Computed values

formula; space group; method; result
hexagonal Mn2Os7C; P-6m2; DFT (r2SCAN); "largest atomic moment 2.18 μB; magnetisation 0.00 T; size of the spin polarisation at Fermi level 0.0 %; lead of parallel spins over the best other order -101 meV per magnetic atom"
Zn5Al; Cmmm; DFT (r2SCAN); "density 6.64 g/cm³; energy above competing phases 37 meV/atom; cohesive energy 1.78 eV/atom; states at Fermi level 0.30 per eV per atom"